Computed values

Fr2 Hg1 Li2 Se4 Zn1 (C222, #21) was studied in DFT (PBEsol), where its mean distance from Zn to its 4 nearest neighbours equals 2.491 Å.